Relaxed structures from a DFT study of Al on Ge's site next to a vacancy of O in GeO2 (P3121)

They can include metastable forms and reference structures, such as a clean host or a free molecule. Learned potentials proposed many of the starting structures, and made any amorphous part.

A periodic cell (AlGe41O83, charge +1), relaxed in HSE06:
125
Lattice="-2.533 4.3873 -11.3955 12.6649 -4.3873 0 -10.1319 -8.7745 0" pbc="T T T"
Ge -3.77 -6.423 -11.319
Ge -3.693 2.414 -11.312
O -9.389 -4.826 -10.921
O 0.777 -4.79 -10.874
O 3.227 -0.463 -10.899
O -6.814 -0.385 -10.859
O -1.758 -0.428 -10.856
O -4.498 -4.928 -10.801
O 8.402 -0.423 -10.772
O 1.291 -7.413 -10.061
O -1.302 -3.107 -10.123
O -6.346 -2.972 -10.054
O 3.847 -3.034 -10.005
O 1.281 1.379 -10.007
O -3.796 -7.469 -9.931
O -3.688 1.356 -9.924
Ge -10.332 -4.301 -9.552
Ge 2.192 -0.066 -9.587
Ge -0.252 -4.37 -9.532
Ge -5.448 -4.333 -9.476
Ge 4.886 -4.327 -9.475
Ge -2.674 0.027 -9.45
Ge 7.415 0.044 -9.408
O -1.225 -5.696 -8.988
O -6.692 -5.495 -8.996
O 1.196 -1.342 -8.995
O -1.189 3.16 -8.966
O 3.847 -5.614 -8.934
O -3.713 -1.256 -8.917
O 6.419 -1.282 -8.89
O -9.284 -3.887 -8.218
O 0.734 -3.927 -8.157
O -1.526 0.478 -8.189
O 3.078 0.576 -8.195
O -4.409 -3.913 -8.147
O 5.905 -3.907 -8.127
O -1.777 -8.231 -8.033
Ge -7.377 -6.549 -7.844
Ge -1.002 2.045 -7.663
Ge -1.092 -6.697 -7.557
Ge 3.966 -6.742 -7.616
Ge -3.704 -2.411 -7.607
Ge 1.372 -2.412 -7.615
Ge 6.532 -2.388 -7.553
O -9.357 -6.713 -7.162
O 0.584 -7.005 -7.123
O -2.057 -2.659 -7.1
O -7.075 -2.644 -7.078
O 3.027 -2.585 -7.112
O 8.182 -2.625 -7.041
O 0.478 -1.785 -6.259
O 3.083 -6.2 -6.215
O -7.124 -6.088 -6.192
O -1.817 -5.966 -6.201
O 10.807 -1.89 -6.22
O -4.561 -1.767 -6.237
O 5.582 -1.786 -6.218
Ge 1.43 -6.411 -5.729
Ge 6.474 -6.421 -5.697
Ge 9.131 -2.068 -5.688
Ge -1.162 -2.048 -5.739
Ge 3.933 -2.023 -5.723
Ge -8.713 -6.296 -5.469
O 5.844 -4.89 -5.167
O 3.285 -0.505 -5.165
O -1.552 -9.316 -5.095
O 0.886 -4.861 -5.133
O -1.716 -0.524 -5.127
O 3.254 -9.199 -5.009
Al -2.783 -5.995 -4.8
O -3.981 -4.771 -4.822
O -1.256 -3.175 -4.407
O 8.957 -3.168 -4.352
O -6.298 -3.146 -4.37
O 3.812 -3.132 -4.384
O -8.906 -7.569 -4.34
O -3.464 -7.476 -4.268
O 1.217 -7.466 -4.35
Ge -0.186 -4.411 -3.857
Ge -2.619 -8.873 -3.781
Ge 9.953 -4.461 -3.769
Ge 4.837 -4.425 -3.828
Ge 2.308 -0.076 -3.797
Ge 2.196 -8.731 -3.686
Ge -5.231 -4.368 -3.732
O -1.362 -5.732 -3.423
O -6.324 -5.679 -3.307
O 3.809 -5.715 -3.273
O 1.274 -1.366 -3.266
O 6.45 -1.377 -3.278
O 1.194 -10.058 -3.202
O -3.723 -1.378 -3.235
O -6.86 -8.313 -2.457
O 5.803 -3.967 -2.451
O -1.626 -8.414 -2.39
O 0.646 -3.962 -2.406
O 10.899 -3.944 -2.397
O 3.189 -8.271 -2.341
O -4.465 -3.878 -2.228
Ge -6.25 -6.76 -1.945
Ge -1.188 -6.81 -1.937
Ge 3.894 -6.749 -1.875
Ge 1.308 -2.429 -1.883
Ge 6.439 -2.446 -1.906
Ge 1.292 -11.158 -1.843
Ge -3.712 -2.376 -1.805
O 0.474 -6.846 -1.458
O 2.948 -11.349 -1.35
O -4.62 -6.978 -1.379
O 5.518 -7.035 -1.336
O 2.939 -2.702 -1.343
O 8.033 -2.719 -1.275
O -2.093 -2.644 -1.227
O -7.147 -6.128 -0.592
O -2.098 -6.101 -0.644
O 5.485 -1.776 -0.606
O 0.385 -10.526 -0.496
O 3.003 -6.074 -0.536
O 8.05 -6.024 -0.51
O 0.451 -1.746 -0.539
Ge 3.86 -1.984 -0.055
Ge 3.889 -10.715 -0.032
Ge 6.434 -6.384 -0.006
Ge -3.727 -6.31 -0.046
Ge 1.362 -6.345 -0.031

A periodic cell (AlGe41O83, net moment 1 μB), relaxed in HSE06:
125
Lattice="-2.533 4.3873 -11.3955 12.6649 -4.3873 0 -10.1319 -8.7745 0" pbc="T T T"
Ge -3.66 -6.388 -11.365
Ge -1.165 -2.008 -11.374
Ge 3.926 -2.014 -11.382
Ge -3.644 2.389 -11.377
O -9.408 -4.943 -10.947
O 0.766 -4.876 -10.859
O 8.225 -0.515 -10.85
O -4.255 -4.848 -10.819
O -6.809 -0.467 -10.847
O -1.783 -0.476 -10.84
O 3.32 -0.479 -10.84
O 1.317 -7.522 -10.087
O -6.318 -3.108 -10.064
O -3.835 -7.485 -10.022
O -1.255 -3.11 -10.024
O 3.822 -3.11 -10.029
O -3.811 1.28 -10.003
O 1.325 1.293 -10.027
Ge -10.328 -4.443 -9.56
Ge -5.291 -4.39 -9.494
Ge -0.229 -4.414 -9.506
Ge 4.845 -4.412 -9.503
Ge -2.779 -0.017 -9.484
Ge 2.332 -0.008 -9.483
Ge 7.285 -0.034 -9.47
O -6.316 -5.687 -8.96
O -1.248 -5.712 -8.962
O 3.811 -5.709 -8.984
O -3.797 -1.318 -8.951
O -1.251 3.057 -9.011
O 1.327 -1.318 -8.94
O 6.234 -1.279 -8.845
O -9.328 -3.972 -8.21
O 0.783 -3.946 -8.166
O -1.83 -8.34 -8.138
O 5.82 -3.96 -8.129
O -4.348 -3.913 -8.106
O -1.781 0.451 -8.131
O 3.31 0.461 -8.118
Ge -6.232 -6.763 -7.595
Ge -1.186 -6.816 -7.615
Ge 3.891 -6.813 -7.639
Ge -3.725 -2.381 -7.574
Ge 1.353 -2.413 -7.59
Ge -1.179 1.998 -7.623
Ge 6.401 -2.431 -7.548
O 0.444 -7.151 -7.106
O -7.148 -2.633 -7.061
O 0.455 1.78 -7.071
O -4.605 -7 -7.035
O -2.103 -2.634 -7.017
O 8.046 -2.635 -7.036
O 2.959 -2.682 -6.947
O -2.064 -6.158 -6.259
O 2.966 -6.208 -6.294
O -7.147 -6.117 -6.259
O 0.442 -1.766 -6.261
O -4.641 -1.7 -6.251
O 10.584 -1.743 -6.277
O 5.522 -1.946 -6.111
Ge 1.324 -6.452 -5.776
Ge -8.78 -6.359 -5.721
Ge -3.694 -6.359 -5.697
Ge 6.395 -6.357 -5.715
Ge -1.176 -2.018 -5.674
Ge 8.964 -1.994 -5.699
Ge 3.858 -1.973 -5.649
O 0.613 -4.93 -5.362
O -1.788 -9.236 -5.161
O 3.265 -9.219 -5.171
O -4.3 -4.815 -5.167
O 5.708 -4.831 -5.188
O 3.409 -0.379 -5.177
O -1.768 -0.473 -5.141
O -8.854 -7.454 -4.369
O 1.269 -7.458 -4.35
O -3.775 -7.443 -4.334
O -1.227 -3.116 -4.332
O 8.897 -3.079 -4.338
O -6.314 -3.029 -4.336
O 3.684 -3.069 -4.171
Ge -0.171 -4.43 -3.873
Ge 2.293 -8.75 -3.801
Ge -2.753 -8.74 -3.795
Ge 9.921 -4.373 -3.784
Ge -5.281 -4.331 -3.808
Ge 2.347 0.063 -3.833
Ge 4.874 -4.385 -3.739
O 1.535 -1.361 -3.365
O -6.317 -5.613 -3.264
O 1.275 -10.037 -3.231
O -1.235 -5.655 -3.239
O 8.894 -5.656 -3.224
O 3.811 -5.62 -3.169
O 6.349 -1.25 -3.229
O 1.072 -4.042 -2.764
Al 2.264 -2.814 -2.81
O 3.309 -8.284 -2.464
O -6.793 -8.232 -2.484
O 5.942 -3.882 -2.482
O -1.746 -8.289 -2.449
O -4.294 -3.89 -2.447
O 10.923 -3.901 -2.442
Ge 1.389 -11.143 -1.887
Ge -1.132 -6.756 -1.901
Ge 3.906 -6.775 -1.855
Ge -6.196 -6.713 -1.918
Ge -3.654 -2.375 -1.879
Ge 6.504 -2.34 -1.879
O 3.032 -11.394 -1.377
O -4.562 -6.965 -1.381
O 3.211 -2.792 -1.398
O 8.146 -2.583 -1.373
O 0.495 -7.022 -1.349
O 5.549 -7.007 -1.347
O -2.031 -2.66 -1.337
O 0.517 -10.555 -0.496
O -4.501 -10.537 -0.492
O -2.026 -6.155 -0.529
O 3.017 -6.181 -0.487
O 8.09 -6.16 -0.523
O -7.1 -6.117 -0.549
Ge 3.935 -10.783 -0.017
Ge -3.665 -6.384 -0.007
Ge 3.964 -2.074 -0.049

A periodic cell (AlGe41O83, charge -1), relaxed in HSE06:
125
Lattice="-2.533 4.3873 -11.3955 12.6649 -4.3873 0 -10.1319 -8.7745 0" pbc="T T T"
Ge -3.723 -6.373 -11.387
Ge -1.144 -2.013 -11.382
Ge 3.909 -1.996 -11.392
Ge -3.69 2.372 -11.389
Ge 1.209 2.682 -11.186
O 8.335 -0.489 -10.858
O 0.798 -4.9 -10.835
O -4.256 -4.824 -10.803
O -6.803 -0.452 -10.837
O -1.764 -0.486 -10.836
O 3.335 -0.46 -10.845
O 1.482 -7.645 -10.266
O -6.318 -3.092 -10.056
O -3.782 -7.473 -10.034
O -1.221 -3.117 -10.037
O 3.82 -3.1 -10.047
O -3.782 1.275 -10.038
O 1.26 1.283 -10.039
Al -10.277 -4.524 -9.545
Ge -5.293 -4.374 -9.478
Ge -0.193 -4.413 -9.498
Ge 4.844 -4.389 -9.491
Ge -2.753 -0.011 -9.48
Ge 2.295 0.028 -9.526
Ge 7.363 -0.003 -9.5
O -1.23 -5.702 -8.96
O 3.825 -5.679 -8.963
O -3.785 -1.316 -8.961
O 1.319 -1.321 -8.986
O -6.3 -5.68 -8.946
O 6.33 -1.284 -8.941
O -1.217 3.038 -8.941
O -9.218 -3.977 -8.285
O 3.304 0.457 -8.152
O -1.775 -8.319 -8.143
O -4.332 -3.9 -8.103
O 0.776 -3.929 -8.133
O 5.824 -3.907 -8.13
O -1.807 0.422 -8.089
Ge 3.935 -6.853 -7.665
Ge -6.235 -6.785 -7.601
Ge -1.15 -6.791 -7.604
Ge -3.701 -2.369 -7.576
Ge 1.388 -2.383 -7.617
Ge 6.426 -2.373 -7.584
Ge -1.171 1.982 -7.606
O 0.482 -7.023 -7.069
O -7.086 -2.565 -7.075
O -4.602 -7.018 -7.039
O -2.071 -2.634 -7.032
O 3.012 -2.618 -7.041
O 8.058 -2.618 -7.047
O 0.44 1.677 -7
O -7.144 -6.155 -6.255
O -2.05 -6.163 -6.252
O 3.035 -6.228 -6.292
O 0.48 -1.756 -6.266
O 5.533 -1.751 -6.222
O 10.596 -1.785 -6.227
O -4.585 -1.71 -6.226
Ge -8.773 -6.41 -5.702
Ge -3.683 -6.387 -5.703
Ge 1.408 -6.404 -5.728
Ge 6.436 -6.337 -5.698
Ge -1.141 -2.006 -5.698
Ge 3.898 -1.987 -5.682
Ge 8.967 -2.013 -5.687
O 3.285 -9.256 -5.168
O 0.821 -4.863 -5.167
O -4.253 -4.828 -5.18
O -1.803 -9.27 -5.122
O 5.854 -4.814 -5.097
O -1.748 -0.48 -5.134
O 3.305 -0.449 -5.129
O 1.292 -7.475 -4.356
O -6.303 -3.076 -4.365
O -8.83 -7.46 -4.312
O -3.769 -7.457 -4.331
O -1.195 -3.106 -4.347
O 3.794 -3.083 -4.333
O 8.868 -3.12 -4.345
Ge -2.785 -8.779 -3.767
Ge 2.306 -8.776 -3.811
Ge -5.266 -4.364 -3.841
Ge -0.152 -4.385 -3.8
Ge 9.908 -4.396 -3.796
Ge 4.841 -4.344 -3.753
Ge 2.311 0.012 -3.769
O 1.251 -10.041 -3.259
O -6.265 -5.695 -3.345
O -1.192 -5.67 -3.255
O 3.826 -5.668 -3.254
O 8.897 -5.7 -3.251
O 1.288 -1.285 -3.242
O 6.28 -1.241 -3.186
O 3.308 -8.299 -2.466
O -4.306 -3.924 -2.455
O -6.84 -8.273 -2.409
O -1.765 -8.293 -2.437
O 0.838 -3.913 -2.448
O 10.882 -3.904 -2.439
O 5.771 -3.846 -2.376
Ge 1.361 -11.139 -1.908
Ge -1.139 -6.765 -1.902
Ge 3.915 -6.769 -1.907
Ge -6.204 -6.721 -1.942
Ge -3.686 -2.4 -1.892
Ge 1.428 -2.371 -1.872
Ge 6.297 -2.29 -1.774
O 3.005 -11.338 -1.413
O -4.584 -6.982 -1.363
O 5.549 -6.999 -1.364
O 0.485 -7.024 -1.341
O -2.06 -2.654 -1.346
O 7.964 -2.561 -1.303
O 3.03 -2.497 -1.27
O 0.44 -10.539 -0.557
O -2.048 -6.132 -0.555
O -7.119 -6.025 -0.646
O 0.455 -1.754 -0.557
O 3.016 -6.166 -0.542
O 8.08 -6.163 -0.541
O -4.695 -10.398 -0.436
Ge 3.952 -10.805 -0.04
Ge -3.679 -6.373 -0.003

A periodic cell (AlGe41O83, charge +1), relaxed in DD-r2SCAN (33.9% exact exchange):
125
Lattice="-2.4979 4.3265 -11.2657 12.4895 -4.3265 0 -9.9916 -8.653 0" pbc="T T T"
Ge -3.712 -6.323 -11.2
Ge -3.631 2.385 -11.199
O -9.26 -4.745 -10.81
O 0.759 -4.703 -10.766
O -6.728 -0.357 -10.755
O 3.181 -0.441 -10.801
O -4.453 -4.851 -10.693
O -1.738 -0.404 -10.749
O 8.276 -0.407 -10.681
O 1.263 -7.295 -9.957
O -1.292 -3.045 -10.007
O 3.785 -2.974 -9.895
O -6.27 -2.911 -9.95
O 1.244 1.36 -9.902
O -3.753 -7.361 -9.826
O -3.639 1.352 -9.813
Ge -10.202 -4.237 -9.454
Ge 2.155 -0.069 -9.494
Ge -5.4 -4.273 -9.378
Ge -0.263 -4.309 -9.431
Ge 4.805 -4.264 -9.378
Ge -2.641 0.03 -9.347
Ge 7.3 0.032 -9.322
O -1.219 -5.634 -8.906
O 3.782 -5.549 -8.854
O -6.64 -5.411 -8.904
O 1.185 -1.348 -8.914
O -1.175 3.103 -8.877
O 6.333 -1.296 -8.814
O -3.66 -1.249 -8.825
O -4.361 -3.873 -8.066
O 0.717 -3.894 -8.065
O -9.167 -3.845 -8.125
O -1.497 0.46 -8.097
O 3.028 0.561 -8.113
O -1.752 -8.144 -7.96
O 5.818 -3.876 -8.037
Ge -7.298 -6.462 -7.753
Ge -0.969 2.009 -7.581
Ge 3.918 -6.656 -7.543
Ge -1.07 -6.627 -7.491
Ge -3.642 -2.397 -7.531
Ge 1.369 -2.397 -7.54
Ge 6.461 -2.378 -7.478
O 0.593 -6.914 -7.064
O -9.198 -6.608 -7.09
O -6.958 -2.606 -7.018
O -2.008 -2.634 -7.033
O 3.008 -2.562 -7.045
O 8.097 -2.6 -6.975
O 3.056 -6.109 -6.15
O 0.493 -1.756 -6.198
O 5.53 -1.765 -6.155
O -4.477 -1.747 -6.169
O -7.003 -5.993 -6.123
O -1.776 -5.9 -6.139
O 10.684 -1.861 -6.148
Ge 1.415 -6.308 -5.679
Ge -1.132 -2.01 -5.686
Ge 3.894 -1.986 -5.67
Ge 6.393 -6.318 -5.646
Ge 9.022 -2.031 -5.63
Ge -8.568 -6.181 -5.395
O -1.542 -9.175 -5.058
O 0.865 -4.775 -5.099
O 5.756 -4.806 -5.127
O -1.702 -0.505 -5.092
O 3.23 -0.489 -5.128
O 3.2 -9.048 -4.961
Al -2.759 -5.905 -4.765
O -3.942 -4.685 -4.8
O -1.237 -3.113 -4.356
O -8.79 -7.452 -4.296
O 1.181 -7.343 -4.307
O -6.228 -3.085 -4.324
O 3.756 -3.073 -4.335
O 8.829 -3.111 -4.301
O -3.449 -7.367 -4.23
Ge -2.608 -8.755 -3.758
Ge -0.188 -4.35 -3.82
Ge 4.755 -4.367 -3.795
Ge 2.26 -0.083 -3.769
Ge 2.139 -8.605 -3.652
Ge 9.802 -4.407 -3.738
Ge -5.183 -4.313 -3.71
O -1.349 -5.657 -3.395
O 3.743 -5.654 -3.254
O -6.257 -5.62 -3.293
O 6.347 -1.378 -3.256
O 1.161 -9.934 -3.185
O -3.679 -1.383 -3.218
O 1.244 -1.368 -3.247
O -1.622 -8.304 -2.38
O -6.773 -8.219 -2.435
O 0.646 -3.932 -2.381
O 5.717 -3.936 -2.426
O 10.744 -3.912 -2.376
O 3.127 -8.17 -2.315
O -4.404 -3.857 -2.221
Ge -6.157 -6.685 -1.937
Ge -1.164 -6.724 -1.93
Ge 3.845 -6.67 -1.864
Ge 1.304 -2.413 -1.872
Ge 6.359 -2.433 -1.893
Ge 1.278 -11.018 -1.834
Ge -3.649 -2.372 -1.801
O 0.483 -6.765 -1.454
O 2.923 -11.185 -1.358
O -4.538 -6.877 -1.386
O 5.458 -6.943 -1.339
O 2.926 -2.66 -1.35
O 7.945 -2.684 -1.282
O -2.041 -2.623 -1.236
O -7.03 -6.042 -0.594
O -2.051 -6.014 -0.643
O 5.435 -1.763 -0.594
O 0.396 -10.378 -0.495
O 2.979 -5.986 -0.534
O 7.962 -5.955 -0.515
O 0.468 -1.728 -0.537
Ge -3.668 -6.204 -0.061
Ge 3.818 -1.947 -0.061
Ge 3.842 -10.549 -0.047
Ge 6.354 -6.284 -0.021
Ge 1.349 -6.244 -0.042

A periodic cell (AlGe41O83, net moment 1 μB), relaxed in DD-r2SCAN (33.9% exact exchange):
125
Lattice="-2.4979 4.3265 -11.2657 12.4895 -4.3265 0 -9.9916 -8.653 0" pbc="T T T"
Ge -1.131 -1.971 -11.25
Ge 3.891 -1.977 -11.252
Ge -3.554 2.366 -11.262
Ge -3.589 -6.292 -11.237
O -9.271 -4.855 -10.816
O -4.196 -4.773 -10.702
O 0.755 -4.793 -10.746
O -1.757 -0.459 -10.726
O 3.274 -0.46 -10.724
O 8.138 -0.497 -10.742
O -6.714 -0.45 -10.729
O 1.298 -7.4 -9.962
O -3.77 -7.381 -9.909
O -6.232 -3.056 -9.942
O -1.241 -3.057 -9.91
O 3.768 -3.055 -9.908
O -3.754 1.278 -9.899
O 1.301 1.285 -9.904
Ge -10.194 -4.378 -9.441
Ge -0.237 -4.358 -9.402
Ge 4.77 -4.356 -9.395
Ge -5.225 -4.337 -9.386
Ge -2.75 -0.019 -9.384
Ge 2.29 -0.015 -9.376
Ge 7.193 -0.049 -9.375
O -1.237 -5.654 -8.871
O 3.756 -5.651 -8.887
O -6.231 -5.631 -8.864
O -3.751 -1.316 -8.86
O -1.237 2.999 -8.912
O 1.304 -1.323 -8.846
O 6.159 -1.291 -8.766
O -9.205 -3.933 -8.097
O 0.767 -3.916 -8.068
O -1.795 -8.252 -8.045
O -4.285 -3.88 -8.01
O 5.735 -3.928 -8.027
O -1.763 0.426 -8.036
O 3.263 0.43 -8.019
Ge -6.132 -6.691 -7.507
Ge -1.155 -6.743 -7.532
Ge 3.852 -6.731 -7.545
Ge -3.654 -2.365 -7.495
Ge 1.349 -2.402 -7.504
Ge 6.327 -2.414 -7.465
Ge -1.15 1.953 -7.535
O 0.467 -7.045 -7.032
O -4.516 -6.909 -6.962
O -7.022 -2.6 -6.984
O -2.042 -2.599 -6.952
O 7.958 -2.606 -6.962
O 0.471 1.748 -6.996
O 2.944 -2.654 -6.877
O -2.009 -6.083 -6.183
O 2.951 -6.112 -6.21
O -7.023 -6.039 -6.18
O -4.543 -1.681 -6.175
O 0.464 -1.749 -6.181
O 10.461 -1.722 -6.197
O 5.465 -1.904 -6.046
Ge -8.646 -6.259 -5.656
Ge 1.32 -6.341 -5.708
Ge 6.33 -6.258 -5.652
Ge -3.628 -6.262 -5.632
Ge -1.145 -1.978 -5.612
Ge 8.852 -1.957 -5.634
Ge 3.819 -1.943 -5.584
O 0.609 -4.836 -5.298
O -1.77 -9.097 -5.108
O 3.218 -9.074 -5.124
O -4.236 -4.735 -5.113
O 5.644 -4.747 -5.138
O -1.746 -0.451 -5.093
O 3.342 -0.373 -5.114
O -8.738 -7.333 -4.308
O -3.73 -7.329 -4.277
O 1.248 -7.337 -4.295
O -1.222 -3.059 -4.277
O -6.222 -2.973 -4.279
O 8.767 -3.026 -4.282
O 3.634 -3.026 -4.125
Ge -2.729 -8.625 -3.751
Ge 2.253 -8.628 -3.761
Ge -0.189 -4.37 -3.823
Ge -5.209 -4.271 -3.762
Ge 2.293 0.059 -3.779
Ge 4.808 -4.329 -3.702
Ge 9.775 -4.314 -3.742
O 1.484 -1.355 -3.325
O 1.256 -9.914 -3.206
O -6.226 -5.552 -3.233
O -1.23 -5.603 -3.213
O 8.773 -5.598 -3.192
O 6.252 -1.254 -3.197
O 3.765 -5.564 -3.146
Al 2.223 -2.789 -2.769
O 1.043 -4.012 -2.712
O -1.727 -8.198 -2.413
O 3.265 -8.189 -2.432
O -6.702 -8.139 -2.447
O -4.228 -3.856 -2.409
O 10.772 -3.862 -2.41
O 5.857 -3.85 -2.442
Ge 1.389 -11.002 -1.87
Ge -1.103 -6.684 -1.88
Ge -6.092 -6.637 -1.897
Ge -3.579 -2.359 -1.855
Ge 6.428 -2.326 -1.854
Ge 3.873 -6.698 -1.837
O 3.02 -11.238 -1.37
O -4.471 -6.877 -1.372
O 3.184 -2.746 -1.383
O 8.057 -2.553 -1.361
O 0.515 -6.931 -1.346
O 5.503 -6.916 -1.339
O -1.964 -2.622 -1.335
O -4.418 -10.393 -0.477
O 0.538 -10.405 -0.489
O -1.97 -6.075 -0.515
O 3.003 -6.096 -0.481
O 8.011 -6.079 -0.507
O -6.971 -6.034 -0.536
Ge 3.899 -10.621 -0.017
Ge -3.597 -6.288 -0.006
Ge 3.92 -2.03 -0.04

A periodic cell (AlGe41O83, charge -1), relaxed in DD-r2SCAN (33.9% exact exchange):
125
Lattice="-2.4979 4.3265 -11.2657 12.4895 -4.3265 0 -9.9916 -8.653 0" pbc="T T T"
Ge -3.667 -6.276 -11.261
Ge -1.12 -1.974 -11.254
Ge -3.63 2.349 -11.26
Ge 1.196 2.657 -11.064
O 0.774 -4.815 -10.727
O -4.21 -4.744 -10.691
O -1.748 -0.466 -10.72
O 8.211 -0.47 -10.742
O -6.719 -0.434 -10.723
O 3.282 -0.442 -10.732
O 1.439 -7.515 -10.121
O -3.743 -7.358 -9.915
O -1.215 -3.06 -9.917
O -6.245 -3.039 -9.939
O 3.753 -3.049 -9.929
O -3.743 1.268 -9.919
O 1.227 1.275 -9.924
Al -10.156 -4.471 -9.441
Ge -0.208 -4.355 -9.394
Ge -5.238 -4.317 -9.373
Ge 4.759 -4.335 -9.385
Ge -2.733 -0.016 -9.373
Ge 2.247 0.024 -9.424
Ge 7.242 -0.008 -9.393
O -6.223 -5.623 -8.853
O -1.223 -5.643 -8.868
O 3.761 -5.628 -8.874
O -3.744 -1.319 -8.87
O 1.288 -1.32 -8.897
O -1.229 2.971 -8.854
O 6.229 -1.288 -8.848
O -9.106 -3.956 -8.173
O 3.244 0.43 -8.057
O -1.764 -8.225 -8.042
O -4.281 -3.868 -8.007
O 0.758 -3.894 -8.038
O 5.73 -3.875 -8.032
O -1.792 0.393 -7.991
Ge 3.884 -6.781 -7.581
Ge -6.142 -6.71 -7.516
Ge -1.128 -6.715 -7.52
Ge -3.644 -2.355 -7.492
Ge 1.377 -2.366 -7.536
Ge 6.342 -2.359 -7.5
Ge -1.152 1.936 -7.521
O -4.522 -6.929 -6.967
O 0.492 -6.932 -6.994
O -2.026 -2.604 -6.96
O 2.989 -2.584 -6.974
O 7.962 -2.588 -6.975
O -6.973 -2.537 -7.007
O 0.451 1.653 -6.936
O -7.027 -6.074 -6.178
O -2.005 -6.079 -6.176
O 3.011 -6.144 -6.217
O -4.507 -1.688 -6.153
O 0.491 -1.733 -6.193
O 10.465 -1.765 -6.15
O 5.474 -1.729 -6.146
Ge 1.396 -6.305 -5.664
Ge -8.647 -6.309 -5.643
Ge -3.626 -6.289 -5.64
Ge 6.35 -6.238 -5.64
Ge -1.118 -1.968 -5.636
Ge 8.847 -1.976 -5.623
Ge 3.849 -1.947 -5.62
O -1.791 -9.131 -5.071
O 3.229 -9.114 -5.12
O 0.802 -4.782 -5.117
O -4.207 -4.748 -5.13
O 5.758 -4.732 -5.053
O -1.734 -0.46 -5.084
O 3.248 -0.428 -5.082
O 1.264 -7.358 -4.3
O -8.725 -7.345 -4.262
O -3.728 -7.341 -4.276
O 8.732 -3.066 -4.289
O -6.228 -3.018 -4.312
O -1.186 -3.049 -4.292
O 3.726 -3.027 -4.28
Ge 2.257 -8.659 -3.77
Ge -5.213 -4.305 -3.8
Ge -0.164 -4.327 -3.757
Ge 9.753 -4.34 -3.754
Ge -2.766 -8.662 -3.724
Ge 4.754 -4.288 -3.715
Ge 2.261 0.011 -3.73
O -6.197 -5.628 -3.314
O 1.224 -9.924 -3.23
O -1.185 -5.609 -3.225
O 3.761 -5.61 -3.228
O 8.763 -5.644 -3.223
O 1.262 -1.286 -3.214
O 6.175 -1.241 -3.153
O -6.755 -8.174 -2.38
O -1.75 -8.199 -2.404
O 3.254 -8.205 -2.434
O -4.256 -3.892 -2.423
O 0.821 -3.879 -2.414
O 10.721 -3.873 -2.405
O 5.678 -3.814 -2.346
Ge 1.35 -11.005 -1.887
Ge -1.115 -6.689 -1.882
Ge 3.868 -6.693 -1.889
Ge -6.109 -6.643 -1.925
Ge -3.626 -2.387 -1.872
Ge 1.418 -2.355 -1.853
Ge 6.209 -2.278 -1.753
O 2.983 -11.189 -1.403
O -4.5 -6.888 -1.361
O 5.492 -6.906 -1.36
O 0.498 -6.931 -1.335
O -2.011 -2.623 -1.339
O 3.011 -2.465 -1.267
O 7.865 -2.531 -1.298
O -6.998 -5.953 -0.625
O 0.45 -10.398 -0.546
O -2.001 -6.051 -0.542
O 2.994 -6.082 -0.533
O 7.988 -6.084 -0.528
O 0.468 -1.733 -0.546
O -4.615 -10.26 -0.42
Ge 3.904 -10.644 -0.037
Ge -3.62 -6.275 -0.006
Ge 6.361 -6.288 0.001
